r2SCAN gives Zn2Pd3Y [P6/mmm, hexagonal] a mean Bader basin volume (Y) of 16.8 Å³, a mean Bader basin volume (Pd) of 20.0 Å³ and a mean Bader basin volume (Zn) of 13.3 Å³.
r2SCAN gives Rh4MgCa [F-43m, cubic] a mean Bader basin volume (Ca) of 12.1 Å³, a mean Bader basin volume (Mg) of 6.4 Å³ and a mean Bader basin volume (Rh) of 20.4 Å³.
r2SCAN+rVV10 gives RbZnCl3 [Cmc21] a mean Bader basin volume (Rb) of 29.2 Å³, a mean Bader basin volume (Zn) of 12.0 Å³ and a mean Bader basin volume (Cl) of 31.9 Å³.
r2SCAN gives RhNi2 [Cmcm, orthorhombic] a mean Bader basin volume (Ni) of 10.6 Å³ and a mean Bader basin volume (Rh) of 14.4 Å³.
r2SCAN gives Sr2InSn4 [P21/m] a mean Bader basin volume (Sr) of 21.6 Å³, a mean Bader basin volume (In) of 31.1 Å³ and a mean Bader basin volume (Sn) of 35.6 Å³.
r2SCAN gives Au6YCa5 [Immm, orthorhombic] a mean Bader basin volume (Ca) of 13.8 Å³, a mean Bader basin volume (Y) of 15.4 Å³ and a mean Bader basin volume (Au) of 32.7 Å³.
r2SCAN gives Na2S2O6 [P-31m, trigonal] a mean Bader basin volume (Na) of 8.4 Å³, a mean Bader basin volume (S) of 5.4 Å³ and a mean Bader basin volume (O) of 17.7 Å³.
r2SCAN predicts that MnNi6Zn5 [Cmmm] has a mean Bader basin volume (Mn) of 10.6 Å³, a mean Bader basin volume (Ni) of 12.2 Å³ and a mean Bader basin volume (Zn) of 11.2 Å³.
r2SCAN gives MgY3La2 [P-1, triclinic] a mean Bader basin volume (La) of 37.8 Å³, a mean Bader basin volume (Y) of 30.0 Å³ and a mean Bader basin volume (Mg) of 32.4 Å³.
r2SCAN gives AgPt4Pd5 [P4/mmm, tetragonal] a mean Bader basin volume (Pd) of 14.4 Å³, a mean Bader basin volume (Pt) of 16.3 Å³ and a mean Bader basin volume (Ag) of 15.5 Å³.
r2SCAN gives Y3Mg9Rh2 [Immm] a mean Bader basin volume (Y) of 21.2 Å³, a mean Bader basin volume (Mg) of 14.9 Å³ and a mean Bader basin volume (Rh) of 55.1 Å³.
r2SCAN predicts that AuNi3Ge6 [R-3m, rhombohedral] has a mean Bader basin volume (Ni) of 12.4 Å³, a mean Bader basin volume (Au) of 22.2 Å³ and a mean Bader basin volume (Ge) of 16.2 Å³.